Pt2NiPdGe4 in Pm, no. 6, (1+1) SL / PET-OMat-S (machine-learned potential) / energy of formation: -0.4 eV/atom
WSSe, freestanding sheet / PBE+D3(BJ) / energy of formation: -0.6 eV/atom
TiTe2, freestanding sheet / PBE+D3(BJ) / energy of formation: -0.5 eV/atom
Ti2SiPb in Pmmm, no. 47 / r²SCAN (remark: doubtful: it includes the strain energy of another functional's geometry) / energy of formation: -0.1 eV/atom
Ag3Au3InSn in P3m1, 2 + 2 superlattice / PBEsol / energy of formation: -0.1 eV/atom
VS2, sheet / PBE+D3(BJ) / energy of formation: -0.9 eV/atom
WReP2 in Pmm2, no. 25 / PET-OMAD-S (machine-learned potential) / energy of formation: -0.3 eV/atom
Ta2NbCrP4 in Pmm2, 1 + 1 superlattice / PET-OMat-S (machine-learned potential) / energy of formation: -0.8 eV/atom
Ti2WMoSi4 in Pmm2 / PET-MAD-S 1.6 (machine-learned potential) / energy of formation: -0.3 eV/atom
ordered Hf0.5Ti0.5TaNbC3 in P3m1, no. 156, (1+1) SL / PBEsol / energy of formation: -0.8 eV/atom
HfPdCdZn in Pmmm, no. 47 / PBEsol / energy of formation: -0.3 eV/atom
PtSe2, sheet / SevenNet-0+D3(BJ) (machine-learned potential) / energy of formation: -0.2 eV/atom
YScAl2N4 in Cm, no. 8 / PBEsol (remark: doubtful: it includes the strain energy of another functional's geometry) / energy of formation: -1.7 eV/atom
ordered ZrSnS2Se0.5Te1.5 in Cm, no. 8, (1+1) SL / SevenNet-0 (machine-learned potential) / energy of formation: -0.8 eV/atom
ordered Sn0.5Ge0.5Se0.25S0.25Te0.5 in Pm, no. 6, (1+1) SL / LDA (remark: doubtful: it includes the strain energy of another functional's geometry) / energy of formation: -0.2 eV/atom
Fe2Pt4CuNi in Pmma, 2 + 2 superlattice / MACE-MPA-0 (machine-learned potential) / energy of formation: -0.2 eV/atom